formula & case & functional & fraction of the band's vibrational character from the assigned motion [%] \\
\hline
α-cristobalite SiO2(101) with 4.9 single silanols per nm² & band of the bend of OH bonded to Si (mixed with the Si-O stretch of OH bonded to Si; motion of the slab's own bonds; the lower in wavenumber of 2 such; one mode per cell) at the reacting site before the step In-O-H* + HfCl4 → In-O-HfCl3* + HCl (earlier: InMe3 binds at O-H and loses Me as CH4, then H2O replaces the grafted group's Me with OH, releasing CH4 (twice)), 1.6 nm² cell & r²SCAN+rVV10 & 61 \\